{"formula": "ZrSn2S3Se3", "sg": "#8", "case": "two-dimensional crystal, 2 layers", "xc": "r2SCAN+D3(BJ)", "remark": "doubtful", "E_vac − E_VBM [eV]": 6.13}
{"formula": "ZnSiN2", "sg": "#156", "case": "(11-20) surface, 9.1 Å film", "xc": "PBE", "E_vac − E_VBM [eV]": 5.10}
{"formula": "ordered MoSe0.5S1.5", "case": "two-dimensional crystal", "xc": "rSCAN", "E_vac − E_VBM [eV]": 5.97}
{"formula": "ordered Ga0.5Al0.5P0.5Sb0.5", "sg": "#156", "case": "(11-20) surface, 8.2 Å film", "xc": "HSE06", "E_vac − E_VBM [eV]": 5.44}
{"formula": "1T-PtSe2", "sg": "#164", "case": "two-dimensional crystal, 2 layers", "xc": "PBE+D3(BJ)", "E_vac − E_VBM [eV]": 4.80}
{"formula": "β-Li2SO4", "sg": "#14", "case": "(001) surface, 7.9 Å film", "xc": "LDA", "E_vac − E_VBM [eV]": 7.21}
{"formula": "HfSiC2", "sg": "#156", "case": "(11-20) surface, 8.3 Å film", "xc": "r2SCAN", "E_vac − E_VBM [eV]": 4.07}
{"formula": "PbSiGe2", "sg": "#8", "case": "(010) surface, 4.2 Å film", "xc": "r2SCAN", "E_vac − E_VBM [eV]": 4.81}